First-principles data

ZrHfS₃Te (P3m1, no. 156) ((0001)-plane biaxial strain: +0.75%) was studied in r²SCAN+D3(BJ), where its DOS within ~0.2 eV of EF equals 0.183 states/eV per atom, its strain energy equals 1.161 meV/atom and its mean in-plane stress σ∥ (positive = tensile) equals 1.065 GPa.

Within DFT-HSE06, intermetallic Fe₄Pt₅ (I4/mmm, no. 139) (remark: doubtful) is found to have an average volume per atom of 14.4 Å^3/atom.

intermetallic Sr₂Pd₂Ag (Immm, no. 71) (+0.75% shear deformation between [010] and [100]) was studied in DFT-r2SCAN, where its DOS within ~0.2 eV of EF equals 0.307 states/eV per atom, its strain energy equals 0.149 meV/atom and its tangential stress equals 0.262 GPa.

indium gallium nitride (In₂GaN₃) (P3m1, no. 156) was studied in HISS, where its average volume per atom equals 13.8 Å^3/atom.